Calculated properties

α-quartz silicon dioxide, Cu at an interstitial site (Cu_{i}), spin-polarized, total moment 0 μB at charge state +1 and 1 μB at charge state 0 by DD-r²SCAN (remark: one charge is never the lowest (negative U)) => ε(+/0) − Ev 8.44 eV, Ec − ε(+/0) 2.14 eV
amorphous TiO2 with 4.1 OH per nm², reaction O-H* + Hf(NMe2)4 → O-Hf(NMe2)3* + HNMe2 (Hf(NMe2)4 = tetrakis(dimethylamido)hafnium) at a full inhibitor layer of aniline (bound by aniline + OH* → C6H6N* + H2O; 2.7 per nm²), less one molecule per cell,, 1.46 nm² cell, gas at 10 Pa by transition-state theory on r²SCAN+rVV10 (remark: not checked against measurements; one patch of a glass that a learned potential made; the separated products may be too high; with estimated vibrations) => Ea for desorption of the gaseous product (Arrhenius, 250 °C) 1.17 eV, log10 of the prefactor of desorption of the gaseous product in s⁻¹ at 250 °C 18.0, base-10 logarithm of the product desorption rate constant in s⁻¹ at 250 °C 6.8
adsorbate-free Mo (110) facet, adsorbed product of the step aniline → NHPh* + H* (aniline dissociates at a bond to H), areal coverage of 0.89 per square nanometer by r²SCAN on r²SCAN+rVV10 geometries (remark: the product may have lower forms) => work function of the adsorbate-covered surface 3.87 eV
AlN(000-1) surface with hydrogen adatoms, reaction Mg(C5H5)2(g) + H* → MgC5H5* + C5H6(g) (exchange with a surface group; the molecule's C atom bonds to the surface group's H atom, and the rest of the molecule stays on the surface) at a surface N atom, θ_H = 0.75 ML, cell area 1.00 nm² by r²SCAN+rVV10 (remark: not checked against measurements) => adsorption energy before reaction, E(adsorbed) − E(separated) -0.74 eV, overall reaction energy, from separated reactants to separated products 0.02 eV, pre-desorption reaction energy, from separated reactants to adsorbed products 0.42 eV